Calculated properties

According to ωB97X-D3(BJ), gaseous MoOCl(NMe2) (name: chloro(dimethylamido)oxomolybdenum) (remark: a ground state's spin is unsure) has a Hirshfeld spin population on the Cl atom of 0.10 and a Hirshfeld spin population on the dimethylamido ligand of 0.12.
According to ωB97X-D3(BJ), gaseous MoO2Cl(NH2)⁻ (doublet, anion of: amidochlorodioxomolybdenum) (remark: a structure keeps a stray imaginary mode) has a Hirshfeld spin population on the Cl atom of 0.07 and a Hirshfeld spin population on the amido ligand of 0.06.
According to ωB97X-D3(BJ), gaseous FeCpCl(CO)⁻ (quartet, anion of: carbonylchloro(cyclopentadienyl)iron) (remark: a ground state's spin is unsure) has a Hirshfeld spin population on the Cl atom of 0.08 and a Hirshfeld spin population on the carbonyl ligand of -0.22.
At the ωB97X-D3(BJ) level, gaseous MoO2Cl(OtBu)⁺ (doublet, cation of: (tert-butoxo)chlorodioxomolybdenum) shows a Hirshfeld spin population on the Cl atom of 0.00 and a Hirshfeld spin population on the tert-butoxo ligand of 0.97.
At the ωB97X-D3(BJ) level, gaseous MoO2Cl(OiPr)⁺ (doublet, cation of: chloro(isopropoxo)dioxomolybdenum) (remark: the ion is at best metastable) shows a Hirshfeld spin population on the Cl atom of 0.00 and a Hirshfeld spin population on the isopropoxo ligand of 0.96.
According to ωB97X-D3(BJ), gaseous SiF2ClI⁺ (doublet, cation of: chlorodifluoroiodosilane) has a Hirshfeld spin population on the Cl atom of 0.04 and a Hirshfeld spin population on the I atom of 0.94.
At the ωB97X-D3(BJ) level, gaseous MoO2Cl(OtBu)⁻ (doublet, anion of: (tert-butoxo)chlorodioxomolybdenum) shows a Hirshfeld spin population on the Cl atom of 0.07 and a Hirshfeld spin population on the tert-butoxo ligand of 0.09.
According to ωB97X-D3(BJ), gaseous FeCpCl(CO) (name: carbonylchloro(cyclopentadienyl)iron) (remark: a ground state's spin is unsure) has a Hirshfeld spin population on the Cl atom of 0.06 and a Hirshfeld spin population on the carbonyl ligand of -0.02.
At the ωB97X-D3(BJ) level, gaseous SiFClI2⁺ (doublet, cation of: chlorofluorodiiodosilane) shows a Hirshfeld spin population on the Cl atom of 0.00 and a Hirshfeld spin population on each I atom of 0.50.
At the ωB97X-D3(BJ) level, gaseous CFClBr (name: bromochlorofluoromethyl radical) shows a Hirshfeld spin population on the Cl atom of 0.14 and a Hirshfeld spin population on the Br atom of 0.14.
At the ωB97X-D3(BJ) level, gaseous SiClBr2I⁺ (doublet, cation of: dibromochloroiodosilane) shows a Hirshfeld spin population on the Cl atom of 0.00, a lowest Hirshfeld spin population on one Br atom of 0.00, a highest Hirshfeld spin population on one Br atom of 0.29 and a Hirshfeld spin population on the I atom of 0.70.
According to ωB97X-D3(BJ), gaseous CH2ClBr⁻ (doublet, in loosely held pieces, anion of: bromochloromethane) has a Hirshfeld spin population on the Cl atom of 0.17 and a Hirshfeld spin population on the Br atom of 0.00.